First-principles data

Within DFT (PBEsol), neutral vanadium on the Ti site in triclinic CrTiVSe4 (P1, no. 1) (calculated in a cell of 35 atoms) (remark: doubtful: it relaxed to a cell whose proportions differ from the given one's by over 8%) is found to have a density of states within about 0.4 eV of the Fermi energy of 0.635 states/eV per atom, a spin polarization near EF of 9.05 %, a total magnetic moment per cell of 16.67 μB and a max. atomic spin moment ms of 2.204 μB. A substitutional Ni impurity at the Co site in L21 MnCo2Al (12.5% Ni doping) was studied in DFT (LDA), where its density of states within about 0.4 eV of the Fermi energy equals 0.635 states/eV per atom, its spin polarization near EF equals 54.59 %, its total magnetic moment per cell equals 16.79 μB and its max. atomic spin moment ms equals 2.622 μB.